Relaxed structures from a DFT study of these cases:
- a regular As-As bond with added O near the interface of Al2O3 on As-terminated In0.5Ga0.5As(001)
- a regular As-As bond near the interface of Al2O3 on As-terminated In0.5Ga0.5As(001)

They can include metastable forms and reference structures, such as a clean host or a free molecule. Learned potentials proposed many of the starting structures, and made any amorphous part.

A periodic cell (Al58As56Ga24H4In24O82, charge -2), relaxed in r2SCAN:
248
Lattice="11.849 0 0 0 11.7451 0 -0.5169 -0.4714 31.2563" pbc="T T T"
As 7.97 2.176 0.113
As 0.965 0.771 0.25
As 4.191 4.743 0.157
As 10.66 4.832 0.33
As 0.67 6.51 0.331
As 8.138 7.758 0.26
H 5.285 5.781 0.356
As 9.642 9.715 0.615
As 3.532 9.412 0.659
In -0.024 2.8 1.556
In 5.78 2.971 1.611
In 5.846 8.738 1.572
Ga 2.695 11.511 1.624
Ga 8.568 0.041 1.677
Ga 2.626 5.753 1.802
Ga 9.06 5.93 1.834
In 11.761 8.582 1.811
As 4.181 1.332 2.995
As 10.115 1.399 3.088
As 7.434 4.415 3.095
As 4.215 7.184 3.151
As 7.326 10.198 3.197
As 1.476 4.15 3.262
As 1.423 10.124 3.278
As 10.204 7.288 3.477
Ga 2.905 2.738 4.647
Ga 8.731 2.827 4.573
In 11.622 11.609 4.648
In 5.713 11.669 4.632
In 5.758 5.714 4.672
Ga 2.85 8.638 4.655
In -0.075 5.65 4.766
Ga 8.722 8.739 4.751
As 1.488 1.276 6.097
As 7.386 1.345 6.086
As 10.093 4.207 6.149
As 7.365 7.196 6.147
As 4.184 10.139 6.126
As 4.239 4.181 6.16
As 1.522 7.172 6.165
As 10.109 10.152 6.204
In -0.101 2.745 7.592
Ga 2.867 5.678 7.6
Ga 8.75 5.71 7.619
In -0.112 8.627 7.64
In 5.785 8.674 7.617
Ga 2.822 11.566 7.631
Ga 8.734 11.621 7.605
In 5.831 2.745 7.667
As 4.222 1.26 9.121
As 10.143 1.281 9.058
As 1.489 4.231 9.058
As 7.415 4.238 9.122
As 4.236 7.129 9.054
As 10.132 7.148 9.111
As 1.496 10.08 9.125
As 7.399 10.131 9.074
Ga 2.864 2.788 10.548
Ga 8.813 2.737 10.55
In -0.116 5.643 10.593
In 5.792 5.696 10.608
Ga 2.892 8.558 10.555
Ga 8.736 8.637 10.563
In 5.835 11.543 10.629
In -0.14 11.552 10.573
As 1.474 1.333 11.966
As 7.46 1.302 12.048
As 1.563 7.06 12.024
As 4.306 9.952 12.034
As 10.101 10.087 12.032
As 10.153 4.142 12.061
As 4.231 4.199 12.092
As 7.39 7.157 12.06
Ga 2.899 -0.201 13.267
In -0.107 8.536 13.371
Ga 8.715 5.599 13.485
Ga 8.782 -0.167 13.574
In -0.078 2.716 13.604
In 5.939 2.812 13.573
Ga 2.883 5.631 13.649
In 5.848 8.525 13.723
As 1.45 10.175 14.638
As 4.312 1.138 14.745
As 10.213 6.993 14.796
As 10.182 1.265 15.115
As 7.336 4.368 15.136
As 7.52 10.071 15.081
As 1.528 4.11 15.157
As 4.196 7.061 15.236
Ga 2.767 8.854 16.204
Ga 2.97 2.382 16.354
Ga 9.104 8.537 16.351
In -0.079 11.325 16.433
Ga 8.786 2.879 16.481
In -0.229 5.587 16.531
In 5.687 11.427 16.462
In 5.723 5.737 17.143
As 0.833 7.843 17.455
H 8.451 0.272 17.751
As 2.086 0.465 17.786
As 7.353 1.311 17.773
As 7.649 7.343 17.816
As 4.46 3.427 17.937
As 10.834 9.411 17.926
As 3.748 10.336 17.914
As 10.004 4.342 18.14
H 1.304 7.662 18.883
O 5.563 6.3 19.33
Al 2.813 4.008 19.496
O 9.478 11.357 19.729
Al -0.276 3.601 19.814
O 1.198 4.665 19.773
Al 8.82 6.198 19.791
O -0.033 1.791 19.91
Al 6.37 7.857 19.922
Al 1.584 0.982 20.137
O 10.094 7.305 20.119
O 6.624 9.653 20.072
Al 7.433 1.678 20.23
O 4.444 0.446 20.278
Al 10.337 0.893 20.459
O 9.127 2.205 20.484
Al 8.176 10.521 20.492
Al 4.449 2.101 20.58
O 6.096 2.781 20.646
O 2.595 2.491 20.654
O 3.507 5.121 20.718
Al 5.494 10.915 20.722
Al 5.049 5.95 20.936
O 7.598 7.081 20.95
O 7.071 0.11 21.023
Al 1.868 5.837 21.128
O 8.7 4.894 21.241
O 1.251 -0.189 21.342
O 5.046 7.693 21.291
O 2.394 7.501 21.513
O 11.089 3.754 21.55
Al 9.981 8.14 21.591
O 0.211 6.384 21.791
O 9.056 9.72 21.809
Al 9.255 3.346 21.874
O -0.307 8.971 22.018
O 4.547 10.193 22.083
O 10.519 0.604 22.231
O 6.114 5.184 22.214
Al 3.77 8.508 22.172
O 4.342 2.705 22.403
Al 6.118 3.398 22.369
Al 7.872 6.014 22.372
O 7.725 2.552 22.545
Al 0.683 10.41 22.457
O 1.778 4.688 22.554
Al 0.94 7.815 22.568
Al 2.61 3.157 22.655
Al 0.004 4.909 22.66
O 9.28 7.115 22.931
O 1.989 9.375 23.086
Al 9.717 10.665 23.174
Al 11.319 1.797 23.294
O 1.185 2.294 23.305
O 10.01 2.963 23.582
Al 4.737 11.08 23.622
O 5.869 0.823 23.744
O 3.927 7.783 23.843
O 8.464 -0.069 23.932
Al 7.517 1.422 23.876
O 11.397 10.742 23.882
O 3.511 0.609 24.142
O 8.28 4.921 24.066
O 6.027 3.337 24.219
O 1.065 7.375 24.295
Al 4.618 2.073 24.354
O 11.341 5.142 24.35
O 6.962 6.958 24.406
O 6.061 10.049 24.366
Al 8.731 7.567 24.546
O 8.98 9.328 24.481
O 3.13 3.346 24.56
Al 2.498 8.604 24.692
Al 9.795 4.312 24.755
Al 5.263 7.263 24.835
Al 6.646 4.932 24.855
O 3.699 10.051 24.914
Al 7.683 10.39 24.915
O -0.194 1.494 25.07
Al 1.458 2.458 25.168
O 4.969 5.557 25.236
Al -0.179 -0.23 25.423
Al 0.71 5.996 25.433
O 7.932 1.744 25.639
Al 2.976 -0.203 25.683
Al 3.515 4.669 25.746
O 9.549 6.962 25.942
O 2.41 5.973 25.996
Al 5.27 9.94 26.002
O 1.316 10.814 25.98
O 4.927 2.099 26.189
O 0.96 3.807 26.191
O 2.391 1.393 26.275
O 9.801 3.54 26.34
Al 9.573 1.727 26.448
O 5.244 8.192 26.355
O 2.185 8.508 26.435
O 10.249 0.027 26.47
Al 6.586 2.526 26.517
O 6.86 4.293 26.536
O 7.082 10.313 26.569
O 4.388 11.232 26.886
O 0.228 6.675 27.097
Al 10.486 7.622 27.235
O 11.119 9.288 27.295
O 3.453 3.907 27.408
Al 1.101 9.626 27.416
Al 3.523 2.101 27.465
Al 2.152 7.036 27.529
Al 1.121 3.711 27.948
Al 10.58 10.872 27.991
Al 5.192 7.709 28.07
O 9.403 1.989 28.243
O 6.909 2.14 28.211
Al 9.675 3.78 28.17
Al 6.761 4.938 28.17
Al 7.654 10.103 28.236
O 3.834 6.606 28.283
O 6.581 6.664 28.399
O 8.362 8.546 28.362
O 0.417 11.187 28.406
Al 4.731 -0.426 28.638
O 1.818 2.185 28.608
O 11.334 4.198 28.566
O 8.441 4.959 28.68
O 1.722 5.323 28.688
O 1.743 8.508 28.748
O 9.016 11.183 28.721
O 10.242 6.848 28.834
O 4.696 9.25 28.807
O 4.452 1.433 28.86
Al 3.636 4.935 28.926
O 6.523 11.286 28.963
Al 8.001 0.932 29.05
O 5.439 4.183 29.072
Al -0.083 5.877 29.072
Al 8.386 6.923 29.074
O 2.955 11.117 29.189
Al 1.528 0.533 29.347
Al 5.73 2.452 29.535
Al 3.057 9.356 29.614
H 9.527 9.429 30.432

A periodic cell (Al58As56Ga24H4In24O82, charge -1, net moment 1 μB), relaxed in r2SCAN:
248
Lattice="11.849 0 0 0 11.7451 0 -0.5169 -0.4714 31.2563" pbc="T T T"
As 0.976 0.753 0.239
As 7.977 2.119 0.152
As 4.182 4.717 0.156
As 10.663 4.805 0.324
As 0.675 6.485 0.31
As 8.137 7.756 0.251
H 5.278 5.751 0.364
As 9.649 9.698 0.622
As 3.535 9.385 0.654
In -0.023 2.774 1.555
In 5.768 2.948 1.628
In 5.84 8.719 1.581
Ga 2.692 11.482 1.622
Ga 8.567 0.011 1.699
Ga 2.615 5.731 1.799
Ga 9.065 5.906 1.823
In 11.77 8.546 1.802
As 4.17 1.306 3
As 10.12 1.375 3.094
As 7.433 4.397 3.091
As 4.209 7.159 3.152
As 7.321 10.171 3.209
As 1.469 4.127 3.264
As 1.419 10.098 3.274
As 10.198 7.268 3.469
Ga 2.898 2.718 4.649
Ga 8.73 2.809 4.569
In 5.706 11.648 4.634
In 11.623 11.584 4.648
In 5.755 5.692 4.669
Ga 2.846 8.616 4.651
In 11.765 5.63 4.76
Ga 8.72 8.715 4.752
As 1.482 1.255 6.101
As 7.38 1.328 6.083
As 10.085 4.192 6.15
As 7.361 7.173 6.149
As 4.174 10.12 6.128
As 4.232 4.163 6.16
As 1.512 7.153 6.162
As 10.105 10.133 6.205
In -0.11 2.729 7.584
Ga 2.858 5.662 7.592
Ga 8.743 5.691 7.622
In -0.118 8.609 7.635
In 5.78 8.656 7.608
Ga 2.814 11.548 7.632
Ga 8.726 11.604 7.597
In 5.824 2.727 7.66
As 4.227 7.116 9.048
As 4.213 1.249 9.123
As 10.133 1.268 9.055
As 1.478 4.216 9.054
As 7.405 4.217 9.127
As 10.124 7.137 9.115
As 1.484 10.063 9.128
As 7.389 10.117 9.07
Ga 8.802 2.715 10.548
Ga 2.849 2.776 10.54
Ga 2.887 8.544 10.545
In -0.122 5.63 10.586
In 5.779 5.681 10.595
Ga 8.725 8.63 10.555
In -0.153 11.542 10.564
In 5.824 11.528 10.62
As 1.46 1.321 11.964
As 1.563 7.044 12.025
As 7.374 7.15 12.05
As 4.29 9.945 12.033
As 10.084 10.084 12.036
As 7.453 1.274 12.057
As 10.139 4.133 12.055
As 4.215 4.192 12.089
In -0.104 8.539 13.343
Ga 2.881 11.535 13.264
In 5.919 2.795 13.546
Ga 8.698 5.593 13.461
Ga 8.773 -0.184 13.594
In -0.095 2.706 13.586
Ga 2.873 5.619 13.649
In 5.834 8.519 13.7
As 1.43 10.173 14.643
As 4.297 1.133 14.738
As 10.218 6.982 14.758
As 10.165 1.277 15.123
As 7.303 4.369 15.106
As 7.486 10.045 15.109
As 1.507 4.1 15.152
As 4.177 7.084 15.242
Ga 2.736 8.866 16.224
Ga 2.957 2.386 16.337
Ga 9.127 8.535 16.308
In -0.098 11.333 16.43
Ga 8.737 2.884 16.457
In -0.235 5.597 16.509
In 5.651 11.435 16.469
In 5.656 5.712 17.103
As 0.801 7.848 17.47
H 8.429 0.282 17.735
As 2.062 0.48 17.779
As 7.329 1.318 17.766
As 7.794 7.102 17.758
As 4.44 3.435 17.931
As 10.8 9.419 17.922
As 3.713 10.35 17.933
As 9.939 4.398 18.115
H 1.257 7.663 18.902
O 5.556 6.444 19.317
Al 2.774 4.018 19.477
O 9.485 11.426 19.719
Al -0.323 3.674 19.826
O 1.165 4.699 19.758
O -0.063 1.867 19.89
Al 8.804 6.215 19.96
O 6.65 9.663 19.995
Al 1.545 1.037 20.113
O 10.093 7.323 20.142
Al 6.337 7.9 20.059
O 4.454 0.467 20.244
Al 7.421 1.7 20.217
Al 10.318 0.97 20.463
O 9.099 2.277 20.489
Al 8.205 10.553 20.471
Al 4.425 2.114 20.582
O 2.58 2.512 20.612
O 6.079 2.791 20.638
O 3.482 5.156 20.663
Al 5.5 10.937 20.688
Al 5.008 5.978 20.914
O 7.074 0.115 20.996
O 7.594 7.155 21.019
Al 1.847 5.857 21.119
O 1.232 -0.134 21.319
O 5.032 7.715 21.34
O 8.643 4.97 21.358
O 2.393 7.514 21.497
O 11.052 3.825 21.555
Al 10.024 8.175 21.611
O 0.209 6.414 21.814
O 9.087 9.759 21.789
Al 9.228 3.4 21.908
O -0.265 9.014 21.99
O 4.574 10.211 22.06
O 10.495 0.679 22.233
O 6.055 5.207 22.188
Al 3.737 8.549 22.186
Al 6.092 3.424 22.35
O 4.313 2.719 22.383
Al 0.721 10.447 22.44
O 1.77 4.706 22.543
Al 7.784 6.134 22.515
O 7.713 2.597 22.562
Al 0.955 7.85 22.557
Al 2.602 3.183 22.704
Al -0.007 4.943 22.693
O 9.355 7.139 22.944
O 2.042 9.405 23.052
Al 9.737 10.739 23.146
Al 11.299 1.838 23.329
O 1.171 2.319 23.333
O 10.01 3.038 23.609
Al 4.757 11.087 23.609
O 5.865 0.831 23.715
O 3.924 7.781 23.836
O 11.427 10.793 23.842
O 8.469 -0.016 23.908
Al 7.497 1.46 23.887
O 3.509 0.597 24.137
O 7.011 7.127 24.141
O 5.995 3.303 24.198
O 8.229 4.961 24.193
O 1.049 7.468 24.299
Al 4.611 2.05 24.367
O 11.349 5.189 24.394
O 6.093 10.08 24.353
Al 8.787 7.654 24.523
O 9.045 9.405 24.459
O 3.146 3.35 24.572
Al 5.336 7.282 24.738
Al 2.522 8.629 24.7
Al 9.791 4.366 24.816
Al 6.619 4.778 24.941
O 3.734 10.044 24.902
Al 7.717 10.431 24.895
O -0.216 1.494 25.087
Al 1.456 2.435 25.205
O 5.028 5.582 25.221
Al -0.168 -0.24 25.419
Al 0.664 6.13 25.448
Al 3.001 -0.223 25.688
O 7.929 1.731 25.664
Al 3.525 4.696 25.743
O 9.557 7.014 25.932
O 1.332 10.78 25.948
O 2.37 5.962 25.971
Al 5.314 9.925 25.986
O 4.946 2.037 26.194
O 2.41 1.362 26.287
O 0.959 3.729 26.25
O 5.326 8.166 26.3
O 9.791 3.543 26.376
O 2.227 8.494 26.443
O 10.264 0.016 26.477
Al 9.591 1.724 26.461
Al 6.587 2.424 26.613
O 6.813 4.198 26.604
O 7.136 10.294 26.551
O 4.423 11.197 26.882
O 0.205 6.712 27.139
Al 10.356 7.706 27.317
O 11.141 9.308 27.326
O 3.524 3.906 27.384
Al 1.123 9.609 27.419
Al 3.537 2.094 27.476
Al 2.162 7.019 27.538
Al 1.112 3.679 27.983
Al 5.207 7.678 28.017
Al 10.634 10.9 28.011
Al 9.683 3.751 28.218
Al 6.757 4.907 28.215
O 3.857 6.572 28.242
O 8.499 8.482 28.243
Al 7.729 10.051 28.204
O 9.422 1.955 28.262
O 6.929 2.077 28.289
O 6.603 6.65 28.386
O 0.48 11.202 28.388
O 1.879 2.182 28.632
O 11.341 4.184 28.597
Al 4.772 11.28 28.633
O 8.437 4.929 28.703
O 1.743 5.305 28.67
O 9.062 11.137 28.745
O 1.766 8.489 28.751
O 4.717 9.207 28.775
O 4.482 1.399 28.857
Al 3.648 4.91 28.92
O 10.235 6.81 28.869
Al -0.069 5.887 29.023
O 6.572 11.206 28.955
Al 8.027 0.868 29.101
O 5.452 4.149 29.122
Al 8.396 6.883 29.092
O 3.002 11.089 29.199
Al 1.588 0.519 29.363
Al 5.731 2.414 29.595
Al 3.091 9.326 29.61
H 9.532 9.43 30.441

A periodic cell (Al58As56Ga24H4In24O82, charge -1, net moment 1 μB), relaxed in r2SCAN:
248
Lattice="11.849 0 0 0 11.7451 0 -0.5169 -0.4714 31.2563" pbc="T T T"
As 4.045 4.704 0.092
As 0.998 0.638 0.272
As 8.193 7.628 0.292
As 8.481 1.781 0.406
As 10.651 4.657 0.398
H 5.249 5.583 0.378
As 0.643 6.359 0.487
As 3.584 9.314 0.609
As 9.736 9.534 0.665
In 6.056 2.657 1.304
In 5.894 8.635 1.548
In 11.809 2.61 1.614
Ga 2.78 11.414 1.624
Ga 8.774 11.55 1.818
Ga 2.649 5.631 1.862
Ga 9.06 5.765 1.885
In 11.8 8.463 1.905
As 4.312 1.254 2.906
As 7.435 4.199 3.031
As 4.267 7.077 3.146
As 7.378 10.034 3.239
As 10.243 1.206 3.267
As 1.501 3.997 3.276
As 1.513 10.009 3.293
As 10.221 7.132 3.512
Ga 3.003 2.607 4.591
Ga 8.771 2.692 4.575
In 5.813 5.548 4.604
In 5.749 11.56 4.591
Ga 2.916 8.515 4.66
In -0.037 5.503 4.778
Ga 8.744 8.583 4.775
In 11.759 11.445 4.76
As 1.607 1.167 6.12
As 7.416 1.211 6.084
As 4.285 4.066 6.135
As 7.386 7.025 6.136
As 4.239 10.03 6.125
As 10.117 4.081 6.163
As 1.56 7.048 6.156
As 10.148 9.998 6.22
In -0.056 2.61 7.552
In 5.861 2.624 7.634
Ga 2.904 5.552 7.566
Ga 8.776 5.585 7.613
In -0.077 8.487 7.632
In 5.821 8.528 7.576
Ga 2.889 11.447 7.637
Ga 8.77 11.49 7.579
As 10.181 1.155 9.032
As 1.523 4.104 9.029
As 4.254 7.014 9.036
As 7.43 9.989 9.04
As 4.263 1.159 9.124
As 7.435 4.111 9.115
As 10.15 7.031 9.109
As 1.519 9.966 9.111
Ga 8.839 2.607 10.502
Ga 2.875 2.668 10.522
In -0.092 5.514 10.53
Ga 2.904 8.447 10.515
Ga 8.765 8.535 10.536
In -0.119 11.434 10.549
In 5.805 5.576 10.566
In 5.862 11.401 10.566
As 7.498 1.139 11.992
As 1.483 1.222 11.96
As 10.188 4.013 12.008
As 1.547 6.955 11.977
As 7.392 7.062 12.018
As 4.293 9.871 11.994
As 10.113 9.992 12.038
As 4.225 4.1 12.069
In -0.086 8.441 13.342
Ga 2.895 11.438 13.263
In 5.9 2.598 13.434
Ga 8.761 5.506 13.352
In -0.072 2.605 13.578
Ga 2.838 5.537 13.571
In 5.843 8.468 13.63
Ga 8.795 11.479 13.577
As 10.202 6.884 14.734
As 1.453 10.069 14.655
As 4.304 1.026 14.757
As 7.442 4.102 14.913
As 10.197 1.181 15.137
As 1.514 4.019 15.141
As 4.132 7.031 15.093
As 7.475 9.99 15.069
Ga 9.025 8.408 16.24
Ga 2.97 2.31 16.342
Ga 2.768 8.795 16.255
In 5.722 5.403 16.445
In -0.09 11.221 16.442
Ga 8.813 2.777 16.506
In -0.24 5.519 16.474
In 5.668 11.325 16.493
As 0.782 7.77 17.449
As 7.496 6.965 17.546
H 8.429 0.241 17.842
As 2.066 0.406 17.791
As 7.325 1.278 17.8
As 4.526 3.436 17.839
As 10.723 9.288 17.867
As 3.732 10.284 17.98
O 6.195 8.136 18.125
As 9.952 4.406 18.188
H 1.199 7.577 18.894
Al 2.929 4.102 19.411
O 1.303 4.756 19.73
O 9.599 -0.257 19.767
Al -0.224 3.743 19.818
Al 8.517 6.099 19.816
Al 6.229 8.17 19.835
O 0 1.943 19.911
Al 1.599 1.092 20.102
Al 7.445 1.812 20.221
O 6.775 9.783 20.242
O 4.57 0.542 20.285
O 6.786 6.501 20.294
O 9.312 7.573 20.251
Al 10.376 1.07 20.498
O 9.122 2.362 20.527
O 2.683 2.573 20.466
O 3.707 5.318 20.54
Al 4.473 2.189 20.608
Al 8.299 10.695 20.557
O 6.119 2.923 20.682
Al 5.621 11.066 20.83
Al 1.968 5.947 21.015
O 4.931 7.83 21.047
O 7.175 0.268 21.08
Al 5.247 6.067 21.077
O 1.235 -0.04 21.349
O 2.403 7.614 21.394
O 11.091 3.895 21.543
O 8.61 5.072 21.469
O 0.218 6.465 21.653
Al 9.918 8.301 21.657
Al 9.25 3.47 21.944
O -0.291 9.044 21.9
O 9.098 9.909 21.914
Al 3.726 8.651 22.101
O 4.61 10.279 22.095
O 10.524 0.776 22.274
O 4.325 2.841 22.382
Al 6.1 3.461 22.432
Al 0.959 7.904 22.431
Al 0.678 10.501 22.417
O 1.894 4.878 22.486
O 6.077 5.272 22.462
O 7.733 2.692 22.647
Al 0.076 5.028 22.62
Al 2.683 3.364 22.825
Al 7.844 6.025 22.816
O 9.229 7.256 22.972
O 2.038 9.464 22.979
Al 9.708 10.901 23.247
Al 11.357 1.956 23.31
O 1.194 2.555 23.31
O 10.038 3.115 23.625
O 5.833 0.89 23.747
O 3.984 7.83 23.734
Al 4.735 11.139 23.66
O 11.406 10.787 23.854
O 8.456 0.146 24.025
Al 7.426 1.601 24.015
O 1.117 7.476 24.145
O 3.489 0.664 24.178
O 7.008 7.21 24.153
O 6.027 3.271 24.285
O 8.23 4.981 24.334
O 11.364 5.267 24.307
O 6.089 10.175 24.407
Al 4.608 2.071 24.503
O 9.005 9.547 24.542
O 3.197 3.426 24.625
Al 8.726 7.816 24.591
Al 2.533 8.66 24.633
Al 5.328 7.299 24.746
Al 9.863 4.394 24.867
O 3.708 10.089 24.888
O -0.087 1.494 24.987
Al 7.684 10.577 24.997
Al 6.618 4.716 25.098
Al 1.448 2.492 25.213
O 5.069 5.599 25.292
Al 0.729 6.179 25.319
Al -0.177 -0.184 25.417
Al 2.969 -0.177 25.717
Al 3.545 4.752 25.827
O 7.787 1.734 25.854
O 2.403 6.025 25.903
O 9.472 7.091 25.959
Al 5.284 9.961 26.024
O 1.313 10.848 25.959
O 0.909 3.807 26.211
O 2.389 1.429 26.297
O 4.895 2.122 26.317
O 5.285 8.197 26.282
O 9.781 3.542 26.411
O 2.189 8.554 26.373
O 10.264 0.141 26.48
Al 9.444 1.754 26.596
O 7.07 10.344 26.628
O 6.797 4.171 26.748
Al 6.504 2.416 26.902
O 0.218 6.826 26.882
O 4.389 11.255 26.883
Al 10.512 7.657 27.235
O 11.09 9.353 27.272
Al 1.081 9.666 27.385
O 3.372 3.978 27.457
Al 2.063 7.08 27.489
Al 3.41 2.163 27.559
Al 1.065 3.78 27.955
Al 5.166 7.717 28.011
Al 10.565 10.923 27.997
O 3.776 6.651 28.2
O 9.292 2.034 28.349
Al 9.637 3.799 28.29
Al 6.712 4.962 28.327
Al 7.635 10.12 28.3
O 6.553 6.695 28.396
O 8.353 8.568 28.427
O 0.406 11.24 28.377
O 1.762 2.233 28.626
O 6.811 2.177 28.616
O 11.3 4.21 28.638
Al 4.7 -0.401 28.653
O 8.42 5.011 28.749
O 1.602 5.456 28.652
O 1.704 8.543 28.697
O 4.675 9.264 28.729
O 8.997 11.209 28.717
O 10.297 6.857 28.832
O 4.361 1.45 28.893
Al 3.551 5.047 28.982
O 6.487 11.296 29.029
O 5.325 4.271 29.135
Al 8.399 6.945 29.109
O 2.928 11.112 29.172
Al 7.96 0.897 29.284
Al -0.141 5.826 29.337
Al 1.507 0.543 29.374
Al 3.044 9.346 29.577
Al 5.44 2.563 29.784
H 9.592 9.341 30.49

A periodic cell (Al58As56Ga24H4In24O82, charge -1, net moment 1 μB), relaxed in r2SCAN:
248
Lattice="11.849 0 0 0 11.7451 0 -0.5169 -0.4714 31.2563" pbc="T T T"
As 4.038 4.7 0.084
As 1.002 0.639 0.273
As 8.2 7.629 0.293
As 8.493 1.771 0.409
As 10.659 4.664 0.398
H 5.247 5.573 0.368
As 0.653 6.363 0.488
As 3.586 9.312 0.599
As 9.746 9.535 0.663
In 6.077 2.646 1.306
In 5.899 8.639 1.538
In 11.814 2.613 1.612
Ga 2.788 11.415 1.618
Ga 8.785 11.547 1.823
Ga 2.656 5.631 1.863
Ga 9.069 5.771 1.885
In 11.812 8.469 1.903
As 4.322 1.255 2.903
As 7.446 4.202 3.03
As 4.276 7.08 3.142
As 7.384 10.034 3.237
As 10.254 1.209 3.269
As 1.507 3.999 3.277
As 1.524 10.014 3.292
As 10.233 7.138 3.51
Ga 3.014 2.61 4.588
Ga 8.783 2.696 4.576
In 5.824 5.554 4.6
In 5.76 11.564 4.59
Ga 2.927 8.52 4.658
In -0.027 5.509 4.777
Ga 8.755 8.588 4.772
In -0.077 11.45 4.761
As 1.621 1.173 6.119
As 7.426 1.216 6.083
As 4.297 4.072 6.131
As 7.399 7.031 6.133
As 4.251 10.035 6.124
As 10.128 4.087 6.163
As 1.572 7.053 6.156
As 10.158 10.002 6.219
In -0.041 2.618 7.55
In 5.872 2.631 7.632
Ga 2.917 5.557 7.564
Ga 8.788 5.592 7.611
In -0.065 8.493 7.631
In 5.837 8.536 7.573
Ga 2.903 11.454 7.636
Ga 8.78 11.496 7.579
As 10.194 1.163 9.027
As 1.536 4.111 9.03
As 4.273 7.02 9.03
As 7.439 10 9.043
As 4.274 1.168 9.126
As 7.446 4.12 9.112
As 10.163 7.037 9.109
As 1.533 9.973 9.108
Ga 8.851 2.616 10.494
Ga 2.888 2.677 10.525
In -0.078 5.521 10.532
Ga 2.925 8.455 10.505
Ga 8.777 8.543 10.534
In -0.105 11.444 10.545
In 5.817 5.582 10.568
In 5.872 11.413 10.572
As 1.494 1.229 11.962
As 7.509 1.161 11.99
As 10.201 4.014 12.005
As 1.576 6.963 11.965
As 7.406 7.07 12.018
As 4.3 9.88 11.997
As 10.127 10.003 12.033
As 4.237 4.108 12.075
Ga 8.778 5.511 13.346
In -0.05 8.458 13.317
Ga 2.902 11.448 13.27
In 5.915 2.615 13.447
In -0.06 2.611 13.581
Ga 2.852 5.549 13.579
In 5.857 8.478 13.627
Ga 8.806 11.497 13.564
As 10.253 6.885 14.697
As 1.448 10.089 14.669
As 4.323 1.026 14.759
As 7.444 4.141 14.924
As 10.21 1.182 15.146
As 1.52 4.028 15.145
As 4.147 7.046 15.1
As 7.496 10.009 15.05
Ga 9.074 8.425 16.167
Ga 2.784 8.813 16.248
Ga 2.991 2.325 16.331
Ga 8.802 2.779 16.482
In -0.235 5.53 16.482
In 5.752 5.463 16.502
In -0.078 11.237 16.486
In 5.685 11.316 16.499
As 7.628 6.994 17.498
As 0.804 7.773 17.451
As 2.088 0.42 17.793
As 7.327 1.293 17.794
As 4.542 3.444 17.825
H 8.436 0.263 17.852
As 10.722 9.261 17.872
As 3.743 10.287 17.99
As 9.978 4.387 18.213
O 6.547 8.23 18.251
H 1.225 7.579 18.896
Al 2.932 4.075 19.398
O 1.319 4.747 19.719
O 9.591 -0.246 19.773
Al -0.198 3.737 19.833
Al 8.442 5.939 19.774
O 0.005 1.942 19.916
O 6.671 6.1 19.949
Al 6.71 8.043 19.974
Al 1.597 1.074 20.11
Al 7.437 1.844 20.21
O 4.515 0.52 20.324
O 6.785 9.804 20.286
Al 10.377 1.077 20.498
O 9.121 2.376 20.523
O 2.679 2.562 20.478
O 3.706 5.293 20.526
O 8.613 7.667 20.458
Al 4.462 2.169 20.639
Al 8.26 10.762 20.562
O 6.096 2.927 20.682
Al 5.596 11.037 20.802
Al 2.011 5.948 21.004
Al 5.299 5.95 20.978
O 7.128 0.316 21.061
O 5.245 7.721 21.141
O 1.162 -0.065 21.326
O 2.499 7.622 21.395
O 8.652 5.087 21.482
O 11.107 3.902 21.554
O 0.271 6.474 21.58
Al 9.748 8.348 21.677
O 11.462 8.996 21.857
O 9.042 9.972 21.933
Al 9.261 3.462 21.956
Al 3.935 8.522 22.055
O 4.604 10.223 22.079
O 10.5 0.792 22.279
O 4.326 2.843 22.397
Al 6.107 3.456 22.435
O 6.131 5.261 22.439
Al 0.971 7.928 22.391
Al 0.588 10.483 22.399
O 1.906 4.884 22.481
O 7.735 2.69 22.644
Al 0.095 5.066 22.6
Al 2.681 3.368 22.825
Al 7.865 6.01 22.852
O 9.252 7.247 23.005
O 1.901 9.469 23.016
Al 11.361 1.963 23.304
O 1.199 2.552 23.303
Al 9.671 10.941 23.262
O 10.034 3.104 23.629
Al 4.708 11.118 23.638
O 5.816 0.877 23.743
O 3.999 7.823 23.731
O 11.352 10.786 23.853
O 8.421 0.159 24.046
Al 7.397 1.615 24.027
O 1.135 7.4 24.09
O 3.472 0.657 24.159
O 7.02 7.195 24.173
O 6.038 3.254 24.288
O 8.24 4.964 24.349
O 11.36 5.259 24.286
O 6.062 10.159 24.397
Al 4.596 2.058 24.497
O 8.974 9.551 24.548
O 3.195 3.423 24.624
Al 8.723 7.82 24.619
Al 2.502 8.655 24.583
Al 5.333 7.285 24.751
Al 9.877 4.379 24.87
O 3.681 10.082 24.867
O -0.087 1.492 24.976
Al 7.648 10.576 24.996
Al 6.625 4.701 25.108
Al 1.443 2.491 25.204
O 5.076 5.583 25.284
Al 0.742 6.15 25.302
Al -0.195 -0.183 25.408
Al 2.947 -0.183 25.697
Al 3.551 4.742 25.827
O 7.77 1.736 25.868
O 2.414 6.017 25.903
O 9.459 7.082 25.978
Al 5.251 9.95 26.013
O 1.292 10.856 25.957
O 0.9 3.815 26.195
O 2.382 1.427 26.284
O 4.885 2.118 26.313
O 5.271 8.187 26.28
O 2.154 8.547 26.33
O 9.781 3.532 26.416
O 10.254 0.144 26.479
Al 9.426 1.75 26.605
O 7.037 10.339 26.625
O 6.79 4.165 26.759
Al 6.488 2.412 26.917
O 0.219 6.809 26.858
O 4.361 11.247 26.871
Al 10.525 7.642 27.23
O 11.079 9.345 27.261
Al 1.069 9.663 27.364
O 3.362 3.971 27.456
Al 2.061 7.082 27.464
Al 3.396 2.156 27.552
Al 1.058 3.78 27.942
Al 5.162 7.715 28.011
Al 10.551 10.914 27.991
O 3.768 6.651 28.194
Al 9.632 3.796 28.293
Al 6.707 4.959 28.336
Al 7.614 10.121 28.295
O 9.277 2.035 28.356
O 6.546 6.691 28.398
O 8.332 8.572 28.437
O 0.39 11.23 28.377
Al 4.685 -0.403 28.642
O 1.746 2.227 28.612
O 6.796 2.179 28.631
O 11.296 4.207 28.634
O 1.595 5.452 28.646
O 1.705 8.542 28.669
O 4.667 9.265 28.72
O 8.98 11.208 28.705
O 8.417 5.012 28.752
O 10.301 6.858 28.831
O 4.348 1.448 28.886
Al 3.537 5.049 28.978
O 6.471 11.301 29.025
O 5.311 4.272 29.133
Al 8.397 6.947 29.106
O 2.917 11.11 29.166
Al 7.946 0.894 29.286
Al -0.142 5.819 29.341
Al 1.493 0.537 29.365
Al 3.035 9.344 29.564
Al 5.416 2.565 29.787
H 9.597 9.345 30.487
